Al1 B1 Be1 (space group F-43m, #216)
functional: DFT-HSE06
HSE06 Fermi surface complexity factor for electrons: 3.8
effective mass m* of electrons along the axis of smallest mass from the HSE06 hybrid functional: 0.26 m_0
me* (HSE06, heaviest direction): 0.26 m_0
minimum same-k energy spacing from the lowest conduction band to the next near the conduction band minimum in HSE06: 1.19 eV
assured Fermi surface complexity factor for electrons from HSE06: 3.8
assured HSE06 electron DOS effective mass: 0.63 m_0

As1 Cd1 In3 Se4 (space group P1, #1)
functional: DFT-HSE06
HSE06 Fermi surface complexity factor for electrons: 0.9
effective mass m* of electrons along the axis of smallest mass from the HSE06 hybrid functional: 0.13 m_0
me* (HSE06, heaviest direction): 0.14 m_0
minimum same-k energy spacing from the lowest conduction band to the next near the conduction band minimum in HSE06: 2.68 eV
assured Fermi surface complexity factor for electrons from HSE06: 0.9
assured HSE06 electron DOS effective mass: 0.13 m_0

N2 Sn1 Zn1 (space group Pmc2_1, #26)
functional: DFT-HSE06
HSE06 Fermi surface complexity factor for electrons: 0.9
effective mass m* of electrons along the axis of smallest mass from the HSE06 hybrid functional: 0.12 m_0
me* (HSE06, heaviest direction): 0.13 m_0
minimum same-k energy spacing from the lowest conduction band to the next near the conduction band minimum in HSE06: 2.53 eV
assured Fermi surface complexity factor for electrons from HSE06: 0.9
assured HSE06 electron DOS effective mass: 0.12 m_0

In1 N1 S1 Zn1 (space group R3m, #160)
functional: DFT-HSE06
HSE06 Fermi surface complexity factor for electrons: 0.9
effective mass m* of electrons along the axis of smallest mass from the HSE06 hybrid functional: 0.12 m_0
me* (HSE06, heaviest direction): 0.13 m_0
assured Fermi surface complexity factor for electrons from HSE06: 0.9
assured HSE06 electron DOS effective mass: 0.12 m_0
minimum vertical separation between the two lowest conduction bands near the CBM (HSE06, up to 5 eV): 4.16 eV

As2 Cl2 Zn1 (space group R-3m, #166)
functional: DFT-HSE06
HSE06 Fermi surface complexity factor for electrons: 15.5
effective mass m* of electrons along the axis of smallest mass from the HSE06 hybrid functional: 0.24 m_0
me* (HSE06, heaviest direction): 2.44 m_0
minimum same-k energy spacing from the lowest conduction band to the next near the conduction band minimum in HSE06: 0.90 eV
assured Fermi surface complexity factor for electrons from HSE06: 15.5
assured HSE06 electron DOS effective mass: 2.17 m_0

Al1 Mn1 Si1 (space group P4/nmm, #129)
functional: DFT-HSE06
HSE06 Fermi surface complexity factor for electrons: 7.1
effective mass m* of electrons along the axis of smallest mass from the HSE06 hybrid functional: 1.30 m_0
me* (HSE06, heaviest direction): 1.65 m_0
minimum same-k energy spacing from the lowest conduction band to the next near the conduction band minimum in HSE06: 0.64 eV
assured Fermi surface complexity factor for electrons from HSE06: 5.7
assured HSE06 electron DOS effective mass: 4.45 m_0

Li1 Lu1 Te4 Zn2 (space group R3m, #160)
functional: DFT-HSE06
HSE06 Fermi surface complexity factor for electrons: 5.9
effective mass m* of electrons along the axis of smallest mass from the HSE06 hybrid functional: 0.34 m_0
me* (HSE06, heaviest direction): 2.63 m_0
minimum same-k energy spacing from the lowest conduction band to the next near the conduction band minimum in HSE06: 1.63 eV
assured Fermi surface complexity factor for electrons from HSE06: 5.9
assured HSE06 electron DOS effective mass: 1.56 m_0

GaSiTe (space group R-3m)
functional: DFT-HSE06
HSE06 Fermi surface complexity factor for electrons: 7.9
effective mass m* of electrons along the axis of smallest mass from the HSE06 hybrid functional: 0.30 m_0
me* (HSE06, heaviest direction): 0.48 m_0
minimum same-k energy spacing from the lowest conduction band to the next near the conduction band minimum in HSE06: 0.12 eV
assured Fermi surface complexity factor for electrons from HSE06: 7.9
assured HSE06 electron DOS effective mass: 1.58 m_0

Cu1 Te4 Y1 Zn2 (space group R3m, #160)
functional: DFT-HSE06
HSE06 Fermi surface complexity factor for electrons: 4.7
effective mass m* of electrons along the axis of smallest mass from the HSE06 hybrid functional: 0.38 m_0
me* (HSE06, heaviest direction): 1.18 m_0
minimum same-k energy spacing from the lowest conduction band to the next near the conduction band minimum in HSE06: 1.61 eV
assured Fermi surface complexity factor for electrons from HSE06: 4.7
assured HSE06 electron DOS effective mass: 1.37 m_0

Se2 Sr1 (space group P6_3/mmc, #194)
functional: DFT-HSE06
HSE06 Fermi surface complexity factor for electrons: 0.9
effective mass m* of electrons along the axis of smallest mass from the HSE06 hybrid functional: 0.78 m_0
me* (HSE06, heaviest direction): 0.81 m_0
minimum same-k energy spacing from the lowest conduction band to the next near the conduction band minimum in HSE06: 1.06 eV
assured Fermi surface complexity factor for electrons from HSE06: 0.9
assured HSE06 electron DOS effective mass: 0.75 m_0

ZnAl4P4S (space group R3m)
functional: DFT-HSE06
HSE06 Fermi surface complexity factor for electrons: 3.5
effective mass m* of electrons along the axis of smallest mass from the HSE06 hybrid functional: 0.32 m_0
me* (HSE06, heaviest direction): 0.53 m_0
minimum same-k energy spacing from the lowest conduction band to the next near the conduction band minimum in HSE06: 0.56 eV
assured Fermi surface complexity factor for electrons from HSE06: 3.5
assured HSE06 electron DOS effective mass: 0.85 m_0

Ga1 P1 S1 Zn1 (space group R3m, #160)
functional: DFT-HSE06
HSE06 Fermi surface complexity factor for electrons: 3.2
effective mass m* of electrons along the axis of smallest mass from the HSE06 hybrid functional: 0.27 m_0
me* (HSE06, heaviest direction): 0.44 m_0
minimum same-k energy spacing from the lowest conduction band to the next near the conduction band minimum in HSE06: 0.24 eV
assured Fermi surface complexity factor for electrons from HSE06: 1.9
assured HSE06 electron DOS effective mass: 0.46 m_0

As1 Be1 Ga1 Te1 (space group P3m1, #156)
functional: DFT-HSE06
HSE06 Fermi surface complexity factor for electrons: 1.7
effective mass m* of electrons along the axis of smallest mass from the HSE06 hybrid functional: 0.12 m_0
me* (HSE06, heaviest direction): 1.55 m_0
minimum same-k energy spacing from the lowest conduction band to the next near the conduction band minimum in HSE06: 0.46 eV
assured Fermi surface complexity factor for electrons from HSE06: 1.7
assured HSE06 electron DOS effective mass: 0.24 m_0

Al3 C2 O5 Sc3 (space group P6_3/mmc, #194)
functional: DFT-HSE06
HSE06 Fermi surface complexity factor for electrons: 8.5
effective mass m* of electrons along the axis of smallest mass from the HSE06 hybrid functional: 0.34 m_0
me* (HSE06, heaviest direction): 10.53 m_0
minimum same-k energy spacing from the lowest conduction band to the next near the conduction band minimum in HSE06: 0.00 eV
assured Fermi surface complexity factor for electrons from HSE06: 8.5
assured HSE06 electron DOS effective mass: 2.08 m_0

Pb1 Po1 Sn2 Te2 (space group I4/mmm, #139)
functional: DFT-HSE06
HSE06 Fermi surface complexity factor for electrons: 21.7
effective mass m* of electrons along the axis of smallest mass from the HSE06 hybrid functional: 0.17 m_0
me* (HSE06, heaviest direction): 0.18 m_0
minimum same-k energy spacing from the lowest conduction band to the next near the conduction band minimum in HSE06: 0.28 eV
assured Fermi surface complexity factor for electrons from HSE06: 21.7
assured HSE06 electron DOS effective mass: 1.34 m_0

Al1 As2 Ga1 Si4 (space group P6_3mc, #186)
functional: DFT-HSE06
HSE06 Fermi surface complexity factor for electrons: 11.9
effective mass m* of electrons along the axis of smallest mass from the HSE06 hybrid functional: 0.25 m_0
me* (HSE06, heaviest direction): 1.60 m_0
minimum same-k energy spacing from the lowest conduction band to the next near the conduction band minimum in HSE06: 0.00 eV
assured Fermi surface complexity factor for electrons from HSE06: 11.9
assured HSE06 electron DOS effective mass: 1.80 m_0

Mg3GeTe (space group P3m1)
functional: DFT-HSE06
HSE06 Fermi surface complexity factor for electrons: 2.8
effective mass m* of electrons along the axis of smallest mass from the HSE06 hybrid functional: 0.23 m_0
me* (HSE06, heaviest direction): 0.32 m_0
minimum same-k energy spacing from the lowest conduction band to the next near the conduction band minimum in HSE06: 0.77 eV
assured Fermi surface complexity factor for electrons from HSE06: 2
assured HSE06 electron DOS effective mass: 0.47 m_0

RbNaNb2Se4 (space group R3m)
functional: DFT-HSE06
HSE06 Fermi surface complexity factor for electrons: 7.9
effective mass m* of electrons along the axis of smallest mass from the HSE06 hybrid functional: 0.53 m_0
me* (HSE06, heaviest direction): 1.19 m_0
minimum same-k energy spacing from the lowest conduction band to the next near the conduction band minimum in HSE06: 0.03 eV
assured Fermi surface complexity factor for electrons from HSE06: 4.1
assured HSE06 electron DOS effective mass: 1.51 m_0

ordered Ga0.25Al0.75As (space group P6_3mc, #186)
functional: DFT-HSE06
HSE06 Fermi surface complexity factor for electrons: 2.1
effective mass m* of electrons along the axis of smallest mass from the HSE06 hybrid functional: 0.25 m_0
me* (HSE06, heaviest direction): 0.63 m_0
minimum same-k energy spacing from the lowest conduction band to the next near the conduction band minimum in HSE06: 0.01 eV
assured Fermi surface complexity factor for electrons from HSE06: 1.1
assured HSE06 electron DOS effective mass: 0.15 m_0

Al1 C1 O1 Sc1 (space group P6_3mc, #186)
functional: DFT-HSE06
HSE06 Fermi surface complexity factor for electrons: 5.4
effective mass m* of electrons along the axis of smallest mass from the HSE06 hybrid functional: 0.44 m_0
me* (HSE06, heaviest direction): 2.27 m_0
minimum same-k energy spacing from the lowest conduction band to the next near the conduction band minimum in HSE06: 0.06 eV
assured Fermi surface complexity factor for electrons from HSE06: 5.4
assured HSE06 electron DOS effective mass: 1.85 m_0

NaBiSe2 (space group R-3m)
functional: DFT-HSE06
HSE06 Fermi surface complexity factor for electrons: 1.4
effective mass m* of electrons along the axis of smallest mass from the HSE06 hybrid functional: 0.17 m_0
me* (HSE06, heaviest direction): 1.19 m_0
minimum same-k energy spacing from the lowest conduction band to the next near the conduction band minimum in HSE06: 1.72 eV
assured Fermi surface complexity factor for electrons from HSE06: 1.4
assured HSE06 electron DOS effective mass: 0.29 m_0

ordered MgSe0.75S0.25 (space group P6_3/mmc, #194)
functional: DFT-HSE06
HSE06 Fermi surface complexity factor for electrons: 1.4
effective mass m* of electrons along the axis of smallest mass from the HSE06 hybrid functional: 0.31 m_0
me* (HSE06, heaviest direction): 0.42 m_0
minimum same-k energy spacing from the lowest conduction band to the next near the conduction band minimum in HSE06: 0.02 eV
assured Fermi surface complexity factor for electrons from HSE06: 1.4
assured HSE06 electron DOS effective mass: 0.42 m_0

cooperite (PtS)
functional: DFT-HSE06
HSE06 Fermi surface complexity factor for electrons: 4.5
effective mass m* of electrons along the axis of smallest mass from the HSE06 hybrid functional: 0.24 m_0
me* (HSE06, heaviest direction): 0.47 m_0
minimum same-k energy spacing from the lowest conduction band to the next near the conduction band minimum in HSE06: 1.56 eV
assured Fermi surface complexity factor for electrons from HSE06: 4.5
assured HSE06 electron DOS effective mass: 0.96 m_0

MgAs2Br2 (space group R-3m)
functional: DFT-HSE06
HSE06 Fermi surface complexity factor for electrons: 16.0
effective mass m* of electrons along the axis of smallest mass from the HSE06 hybrid functional: 0.25 m_0
me* (HSE06, heaviest direction): 2.75 m_0
minimum same-k energy spacing from the lowest conduction band to the next near the conduction band minimum in HSE06: 1.34 eV
assured Fermi surface complexity factor for electrons from HSE06: 1.6
assured HSE06 electron DOS effective mass: 0.28 m_0

Ga4 N4 O1 Zn1 (space group P3m1, #156)
functional: DFT-HSE06
HSE06 Fermi surface complexity factor for electrons: 0.9
effective mass m* of electrons along the axis of smallest mass from the HSE06 hybrid functional: 0.27 m_0
me* (HSE06, heaviest direction): 0.52 m_0
minimum same-k energy spacing from the lowest conduction band to the next near the conduction band minimum in HSE06: 0.70 eV
assured Fermi surface complexity factor for electrons from HSE06: 0.9
assured HSE06 electron DOS effective mass: 0.30 m_0

ZnGa2SnP4 (space group I-42m)
functional: DFT-HSE06
HSE06 Fermi surface complexity factor for electrons: 2.2
effective mass m* of electrons along the axis of smallest mass from the HSE06 hybrid functional: 0.44 m_0
me* (HSE06, heaviest direction): 0.69 m_0
minimum same-k energy spacing from the lowest conduction band to the next near the conduction band minimum in HSE06: 0.03 eV
assured Fermi surface complexity factor for electrons from HSE06: 2
assured HSE06 electron DOS effective mass: 0.97 m_0

InAlS2 (space group I4/mcm)
functional: DFT-HSE06
HSE06 Fermi surface complexity factor for electrons: 2
effective mass m* of electrons along the axis of smallest mass from the HSE06 hybrid functional: 0.06 m_0
me* (HSE06, heaviest direction): 0.49 m_0
assured Fermi surface complexity factor for electrons from HSE06: 2
assured HSE06 electron DOS effective mass: 0.23 m_0
minimum vertical separation between the two lowest conduction bands near the CBM (HSE06, up to 5 eV): 3.25 eV

Ga1 Ge1 Se1 (space group P-3m1, #164)
functional: DFT-HSE06
HSE06 Fermi surface complexity factor for electrons: 0.9
effective mass m* of electrons along the axis of smallest mass from the HSE06 hybrid functional: 0.12 m_0
me* (HSE06, heaviest direction): 0.12 m_0
minimum same-k energy spacing from the lowest conduction band to the next near the conduction band minimum in HSE06: 0.56 eV
assured Fermi surface complexity factor for electrons from HSE06: 0.9
assured HSE06 electron DOS effective mass: 0.11 m_0

B1 F4 Ga1 (space group I-42m, #121)
functional: DFT-HSE06
HSE06 Fermi surface complexity factor for electrons: 4
effective mass m* of electrons along the axis of smallest mass from the HSE06 hybrid functional: 0.88 m_0
me* (HSE06, heaviest direction): 0.89 m_0
minimum same-k energy spacing from the lowest conduction band to the next near the conduction band minimum in HSE06: 1.24 eV
assured Fermi surface complexity factor for electrons from HSE06: 4
assured HSE06 electron DOS effective mass: 2.24 m_0

Hf1 S4 Sn2 (space group Pnma, #62)
functional: DFT-HSE06
HSE06 Fermi surface complexity factor for electrons: 2.3
effective mass m* of electrons along the axis of smallest mass from the HSE06 hybrid functional: 0.31 m_0
me* (HSE06, heaviest direction): 5.96 m_0
minimum same-k energy spacing from the lowest conduction band to the next near the conduction band minimum in HSE06: 0.00 eV
assured Fermi surface complexity factor for electrons from HSE06: 2.3
assured HSE06 electron DOS effective mass: 1.34 m_0

In1 P1 Se1 Si1 (space group P6_3mc, #186)
functional: DFT-HSE06
HSE06 Fermi surface complexity factor for electrons: 15.2
effective mass m* of electrons along the axis of smallest mass from the HSE06 hybrid functional: 0.26 m_0
me* (HSE06, heaviest direction): 2.05 m_0
minimum same-k energy spacing from the lowest conduction band to the next near the conduction band minimum in HSE06: 0.00 eV
assured Fermi surface complexity factor for electrons from HSE06: 15.2
assured HSE06 electron DOS effective mass: 2.27 m_0

O2 Ti1 (space group Fd-3m, #227)
functional: DFT-HSE06
HSE06 Fermi surface complexity factor for electrons: 1.9
effective mass m* of electrons along the axis of smallest mass from the HSE06 hybrid functional: 1.04 m_0
me* (HSE06, heaviest direction): 1.04 m_0
minimum same-k energy spacing from the lowest conduction band to the next near the conduction band minimum in HSE06: 0.00 eV
assured Fermi surface complexity factor for electrons from HSE06: 1.9
assured HSE06 electron DOS effective mass: 1.62 m_0